r²SCAN run on CaY2InN in P4/mmm finished: electron occupation of the 2p subshell per nitrogen atom = 4.4, occupied N 2p band center relative to the Fermi level = -3.23 eV
r2SCAN+rVV10 run on AcAsS3 in Pna21 finished: electron occupation of the 3p subshell per sulfur atom = 4.6, band center ε_3p − E_VBM of occupied S states = -2.92 eV
r²SCAN run on Pu2ThC2 in R-3m finished: electron occupation of the 2p subshell per carbon atom = 3.0, occupied C 2p band center relative to the Fermi level = -2.17 eV
r2SCAN+rVV10 run on C10H11NO4 in P-1 finished: electron occupation of the 2p subshell per carbon atom = 2.8, band center ε_2p − E_VBM of occupied C states = -3.87 eV, electron occupation of the 1s subshell per hydrogen atom = 0.7, band center ε_1s − E_VBM of occupied H states = -4.43 eV, electron occupation of the 2p subshell per oxygen atom = 4.4, band center ε_2p − E_VBM of occupied O states = -2.87 eV
r²SCAN run on In3PtMg3Ge2 in P-62m finished: electron occupation of the 4s subshell per germanium atom = 1.5, occupied Ge 4s band center relative to the Fermi level = -8.58 eV, electron occupation of the 4p subshell per germanium atom = 3.6, occupied Ge 4p band center relative to the Fermi level = -2.85 eV
r²SCAN run on In5AgY3 in P-62m finished: electron occupation of the 5p subshell per indium atom = 2.3, occupied In 5p band center relative to the Fermi level = -2.86 eV
r²SCAN run on BiSnRh2 in Pmc21 finished: electron occupation of the 4d subshell per rhodium atom = 8.5, occupied Rh 4d band center relative to the Fermi level = -2.40 eV, electron occupation of the 5s subshell per tin atom = 1.4, occupied Sn 5s band center relative to the Fermi level = -7.66 eV, electron occupation of the 5p subshell per tin atom = 2.5, occupied Sn 5p band center relative to the Fermi level = -3.26 eV
r2SCAN+U run on CaMnF5 in C2/c finished: electron occupation of the 3d subshell per manganese atom = 4.7, band center ε_3d − E_VBM of occupied Mn states = -3.56 eV, electron occupation of the 2p subshell per fluorine atom = 5.7, band center ε_2p − E_VBM of occupied F states = -3.63 eV